Simulation summary

formula; symmetry; case; functional; remark; result
HfZrO4; Pc; interstitial Au, an ordered alloy, in the lowest form on its migration path; HSE06; "depends on the cell's size; a rival form or path lies close; not checked against measurements"; "lowest principal elastic dipole moment at charge +3 and EF = Ev (positive sign: defect expands the lattice) 24.8 eV; second-largest principal value of the elastic dipole tensor Pij at q = +3 with the Fermi level at the valence band edge (positive sign for expansion) 26.3 eV; P1 in the +3 charge state for EF = Ev (elastic dipole principal values ordered P1 ≥ P2 ≥ P3, positive for dilatation of the crystal) 49.4 eV"
α-quartz SiO2; P3221; F on O's site next to interstitial H, in its lowest form at each charge; DD-r2SCAN; "the pair may not be bound; not checked against measurements"; "lowest principal elastic dipole moment at charge +2 and EF = Ev (positive sign: defect expands the lattice) -4.4 eV; second-largest principal value of the elastic dipole tensor Pij at q = +2 with the Fermi level at the valence band edge (positive sign for expansion) -3.7 eV; P1 in the +2 charge state for EF = Ev (elastic dipole principal values ordered P1 ≥ P2 ≥ P3, positive for dilatation of the crystal) 2.8 eV"
monoclinic HfO2; P21/c; interstitial H next to interstitial H, in its lowest form at each charge; HSE06; not checked against measurements; "lowest principal elastic dipole moment at charge 0 (positive sign: defect expands the lattice) 3.3 eV; P2 (q = 0), elastic dipole tensor eigenvalue with P1 ≤ P2 ≤ P3 (positive for expansion) 3.7 eV; maximum eigenvalue of the elastic dipole tensor Pij for q = 0 (positive = expansive) 7.4 eV"
rhombohedral LaAlO3; R-3c, rhombohedral; H(i) defect, lowest-energy structure taken separately for each charge; r2SCAN; "rough, as the host's stress is far from linear; not checked against measurements"; "lowest principal elastic dipole moment at charge -1 and EF = Ev (positive sign: defect expands the lattice) -2.5 eV; second-largest principal value of the elastic dipole tensor Pij at q = -1 with the Fermi level at the valence band edge (positive sign for expansion) 12.0 eV; P1 in the -1 charge state for EF = Ev (elastic dipole principal values ordered P1 ≥ P2 ≥ P3, positive for dilatation of the crystal) 13.4 eV"